DFT results

Calculations on the initial uptake of (cyclopentadienyl)tris(dimethylamido)zirconium with no inhibitor on pristine TiN(100) against an amorphous HfO$_{2}$ surface carrying 6.7 OH groups per nm² (precursor partial pressure 10 Pa) with transition-state theory on r²SCAN+rVV10 (no better than guessing on published processes) (remark: this method missed its lab check on sticking probabilities; first steps on ideal surfaces, not a film's selectivity; one patch of a glass that a learned potential made; this approach missed its lab check on selectivity; uptake on HfO2 may be too high; uptake on TiN(100) may be too high) yield a log10 of the uptake rate on TiN(100) over that on HfO2 (150 °C) of 0.0, a log10 of the uptake rate on TiN(100) over that on HfO2 (250 °C) of 0.0 and a log10 of the uptake rate on TiN(100) over that on HfO2 (350 °C) of -0.2.